Calculated properties

## CaPbMgTe3 (C2/m)
DFT (r2SCAN) results
calculated smallest direct band-gap energy Eg,dir: 1.77 eV
bandgap calculated with spin–orbit coupling (SOC): 1.39 eV

## tetragonal Mo₃Lu₂O₁₂ (P-42₁m, tetragonal)
DFT (r2SCAN) results
G: 37 GPa
Young's modulus (Y): 94 GPa

## tetragonal Sc₂SiAs(001) slab (I4₁/amd, tetragonal)
the study of adsorption in HSE06 (starting from r²SCAN's structures) results
oxygen adsorption energy calculated with the HSE06 hybrid functional: 0.31 eV

## monoclinic Mo₃Na₄Te₅ (P2₁/c, monoclinic)
DFT (r2SCAN) results
formation energy per atom: -0.6 eV/atom

## orthorhombic CrScCoO₄ (Imma, orthorhombic), start: r²SCAN
DFT (r²SCAN) results
energy gap Eg of the r²SCAN calculation used as input to G₀W₀: 1.56 eV

## rhombohedral Al₂TaTi₂C₂ (R-3m, rhombohedral)
DFT (r2SCAN) results
G: 45 GPa
Young's modulus (Y): 124 GPa

## orthorhombic CdSc₄HfAs₆O₂₄(100) slab (Imm2, orthorhombic)
DFT (r2SCAN) results
VBM depth below vacuum: 7.7 eV

## orthorhombic YB₃O₆ (Pbcn, orthorhombic)
DFT (r2SCAN) results
average surface energy γ_avg of the Wulff particle: 0.81 J/m²
Wulff area fraction of the main facet family: 31 %
flatness of the equilibrium crystal shape: 1.12
equilibrium crystal shape (ECS) elongation: 1.34
sphericity of the Wulff shape: 0.89
formation energy ΔEf for a 5 nm crystallite: -2.902 eV/atom

## Ba7Sb2Te4 (P1)
r²SCAN+rVV10 results
crystal density: 5.11 g cm⁻³
cohesive energy per atom: 4.13 eV/atom

## rhombohedral Ga₃Cu₂RbO₆ (R-3m, rhombohedral)
DFT (r2SCAN) results
mean linear thermal expansion coefficient at 300 K within the full quasi-harmonic approximation (r2SCAN): 9.3 10⁻⁶/K
absolute ratio of negative- to positive-Grüneisen mode contributions to thermal expansion at 300 K, calculated with r²SCAN: 1 %
minimum principal CTE α_min at 300 K (r2SCAN): 8.4 10⁻⁶/K
maximum directional CTE α_max (r2SCAN, 300 K): 9.2 10⁻⁶/K

## hexagonal YSi₂
DFT (r2SCAN) results
formation energy per atom: -0.5 eV/atom

## cubic BeZnO₂ (Ia-3d, cubic)
DFT (r2SCAN) results
formation energy per atom: -2.2 eV/atom

## rhombohedral SnThLi₃As₃ (R-3m, rhombohedral)
HSEsol results
magnetization M: 0.0 μ_B/atom

## monoclinic SnZrO₃ (P2₁/c, monoclinic), N substitutional on O (NO)
the study of a defect in DD-RSH-CAM (with r²SCAN+rVV10's lattice and size correction) results
donor level below the CBM (DD-RSH-CAM): 2.91 eV
EA − E_VBM of the defect (DD-RSH-CAM): 0.69 eV
distance of the deepest charge transition level from the closer band edge, calculated with DD-RSH-CAM: 0.69 eV

## Sc5Ge2N3 (P4/mmm)
a learned potential, on a structure that the potential relaxed and DFT didn't results
volume after relaxation with a machine-learning interatomic potential instead of DFT: 14.91 A^3/atom
MLIP formation energy (MLIP-relaxed structure, no DFT relaxation): -1.333 eV/atom
machine-learned force field energy above the hull of competing phases (MLFF-optimised geometry, not optimised by DFT): 281 meV atom⁻¹

## orthorhombic Zn₃HgTe₄ (Pmn2₁, orthorhombic)
r²SCAN+rVV10 results
crystal density: 6.36 g cm⁻³
ΔE vs. competing phases: 9 meV atom⁻¹
cohesive energy per atom: 2.39 eV/atom